Calculated properties

Task: estimate the MN12-SX result for CB4Cl6O (R3m) (at 1 GPa).
Answer: theoretical direct band gap 5.500 eV

Q: What does HSE06 give for LiNbO3-type ZnGeO3 (R3c) (at 3 GPa)?
A: The theoretical direct band gap is 3.862 eV and the hole effective mass (harmonic mean over directions) is 2.748 m_e.